Computed values

Compound; Space group; Case; Functional; Result
As₂FeMo; Pmn2₁, No. 31; under biaxial strain of -1.5% in the (100) plane; GGA-PBE; "largest Mo–ligand distance in the first coordination shell 2.594 Å; strain along the (100) plane normal 1.528 %"
MoSi₆W₂; Fmmm, No. 69; ε_[001] = +1.5%, uniaxial; GGA-PBEsol; "largest Mo–ligand distance in the first coordination shell 2.632 Å; avg. transverse strain ε_T -0.194 %"
GeMoSi₅W₂; Cm, No. 8; ε_[010] = -2%, uniaxial; GGA-PBE; "largest Mo–ligand distance in the first coordination shell 2.711 Å; avg. transverse strain ε_T 0.312 %"
Mo₂N₆NbZr₃; Cm, No. 8; under biaxial strain of +0.5% in the (010) plane; r²SCAN; "largest Mo–ligand distance in the first coordination shell 2.386 Å; strain along the (010) plane normal -0.288 %"
InMo₂Te₈Zr₂; Imm2, No. 44; -; GGA-PBE; largest Mo–ligand distance in the first coordination shell 3.289 Å
C₄MoNVW₃; Cm, No. 8; ε_[100] = +2.25%, uniaxial; r²SCAN; "largest Mo–ligand distance in the first coordination shell 2.229 Å; avg. transverse strain ε_T -0.411 %"
ordered W₀.₂₅Mo₀.₇₅O₃; Pm, No. 6; under biaxial strain of -1% in the (001) plane; rev-vdW-DF2; "largest Mo–ligand distance in the first coordination shell 2.092 Å; strain along the (001) plane normal 1.733 %"
MoO₆Re; Cmmm, No. 65; -; GGA-PBE; largest Mo–ligand distance in the first coordination shell 1.927 Å
ordered W₀.₂₅Mo₀.₇₅S₂; Pmm2, No. 25; under biaxial strain of +2% in the (010) plane; PBE+D3(BJ); "largest Mo–ligand distance in the first coordination shell 2.422 Å; strain along the (010) plane normal -0.655 %"
Mo₂TaW₂; C2/m, No. 12; under biaxial strain of +1.6% in the (001) plane; r²SCAN; "largest Mo–ligand distance in the first coordination shell 2.850 Å; strain along the (001) plane normal -1.469 %"
C₆Mo₅W; Amm2, No. 38; ε_[001] = -0.5%, uniaxial; GGA-PBEsol; "largest Mo–ligand distance in the first coordination shell 2.187 Å; avg. transverse strain ε_T 0.113 %"
MoO3-II; P21/m; -0.5% uniaxial strain along [010]; rev-vdW-DF2; "largest Mo–ligand distance in the first coordination shell 1.942 Å; avg. transverse strain ε_T 0.235 %"
ordered W₀.₇₅Mo₀.₂₅S₂; Pmm2, No. 25; -; PBE+D3(BJ); largest Mo–ligand distance in the first coordination shell 2.407 Å
Mo₃S₃Te₅W; Pm, No. 6; under biaxial strain of +1.6% in the (001) plane; rev-vdW-DF2; "largest Mo–ligand distance in the first coordination shell 2.756 Å; strain along the (001) plane normal -0.835 %"
Al₈Mo₃; C2/m, No. 12; ε_[010] = -3%, uniaxial; r²SCAN; "largest Mo–ligand distance in the first coordination shell 3.023 Å; avg. transverse strain ε_T 0.907 %"
WMo; Cmmm; +3% biaxial strain in the (010) plane; LDA; "largest Mo–ligand distance in the first coordination shell 2.794 Å; strain along the (010) plane normal -2.493 %"
Mo₂NbTaW₂; Amm2, No. 38; -; GGA-PBEsol; largest Mo–ligand distance in the first coordination shell 3.207 Å
MoS₈TiZr₂; P2/m, No. 10; ε_[100] = -2%, uniaxial; rev-vdW-DF2; "largest Mo–ligand distance in the first coordination shell 2.463 Å; avg. transverse strain ε_T 0.366 %"
MoNbS₆W; Cm, No. 8; under biaxial strain of -1.5% in the (010) plane; r2SCAN+D3(BJ); "largest Mo–ligand distance in the first coordination shell 2.414 Å; strain along the (010) plane normal 0.459 %"
Mo₃ReS₈; Pmm2, No. 25; ε_[100] = -1%, uniaxial; PBE+D3(BJ); "largest Mo–ligand distance in the first coordination shell 2.443 Å; avg. transverse strain ε_T 0.216 %"
IrMoPtW; Pmm2, No. 25; -; r²SCAN; largest Mo–ligand distance in the first coordination shell 2.805 Å
Mo₂NbW₃; Amm2, No. 38; ε_[010] = +1.5%, uniaxial; r²SCAN; "largest Mo–ligand distance in the first coordination shell 2.788 Å; avg. transverse strain ε_T -0.423 %"
TaMoS4; Cm; +1.5% biaxial strain in the (100) plane; PBE+D3(BJ); "largest Mo–ligand distance in the first coordination shell 2.429 Å; strain along the (100) plane normal -0.527 %"
MoO₅Zr; Pm, No. 6; under biaxial strain of -0.5% in the (010) plane; GGA-PBE; "largest Mo–ligand distance in the first coordination shell 2.206 Å; strain along the (010) plane normal 0.094 %"